First-principles data

compound  symmetry  case  method  result
ordered Ga₀.₅Al₀.₅As₀.₅Sb₀.₅  P3m1  biaxial ε∥ = -2.4%, (0001) plane  mBEEF  mean atomic volume 24.8 A^3/atom
ordered Cs₀.₂₅Rb₀.₂₅Li₀.₅I  Imm2  -  PET-OMat-S (machine-learned potential)  maximum zone-centre vibrational frequency of the computational cell 306.7 cm^-1; CsLiI₂–RbLiI₂ mixing energy (Immm endmembers as reference) 2.052 meV per atom
Li₃PSe₃S  Cm  -  BEEF-vdW  direction-averaged hole mass mh (harmonic mean) 1.189 mₑ
Ir4Cu3  R3  at 20 GPa  DFT (PBEsol)  mean atomic volume 12.3 A^3/atom